| formula | space group | system | functional | remark | result |
|---|---|---|---|---|---|
| Cu6ZnGe2(10-10) surface | P-62m | - | DFT (r2SCAN) | - | workfunction 4.6 eV |
| BaCoO2 | P3121 | - | r2SCAN+U | - | volumetric mass density 5.63 g cm⁻³ |
| Bi2Ta3V3S12 | Amm2 | - | hybrid DFT (HSE06) | the magnetic order is undecided | largest atomic magnetic moment 1.65 μB; J_s 0.00 T |
| CdZnInOF5 | Pca21 | - | r2SCAN+rVV10 | - | magnetization M 0.0 μ_B/atom |
| ScOs2Ga | Fm-3m | - | DFT (r2SCAN) | - | 633 nm reflectivity contrast between light polarizations 0 points |
| CO2 | Pa-3 | (210) surface | r2SCAN+rVV10 | - | γ_surf 0.1 J/m^2 |
| LiHoMgWN4 | Pc | - | DFT (r2SCAN) | - | enthalpy of formation -1.2 eV atom⁻¹ |
| Na8Li(CN2)3(N3)3 | Pm-3m | - | DFT (r2SCAN) | - | cell volume per atom 13 Å3/atom |
| KMn7O12 | Im-3 | - | DFT (r2SCAN) | - | bulk modulus K 212 GPa |
| As4S5 | P21/m | - | G0W0@r2SCAN | - | calculated direct–fundamental quasiparticle gap difference (G₀W₀, electron–hole interaction neglected) 0.37 eV |
| K2Ba3Ta2W2O15 | P-3m1 | - | DFT (r2SCAN) | - | bulk modulus K 131 GPa |
| AgMg2AlSe4 | I-42m | - | r2SCAN+rVV10 | - | maximum directional lattice thermal conductivity at room temperature from the Boltzmann transport equation with r2SCAN 2.55 W/m·K |
| CuCdMnPtO6 | Pmma | - | hybrid DFT (HSE06) | - | calculated energy band gap 1.3 eV |
| GaSiS(0001) surface | R-3m | - | r2SCAN+D4 | - | IP 5.6 eV |
| ScZr2B2N2 | R-3m | - | optB86b-vdW | - | volumetric mass density 5.96 g cm⁻³; decomposition energy (negative if stable) 15 meV/atom; DOS(E_F) 0.17 per eV per atom |
| alpha-nickel(II) sulfide | - | temperature: 300 | hybrid DFT (HSE06) | - | relative contribution of four-phonon processes to the scattering of heat-carrying modes at room temperature, from the Boltzmann transport equation with HSE06 5.9 %; Λ at κ_cum/κ_L = 0.5 (HSE06 phonon BTE, 300 K) 13.6 nm |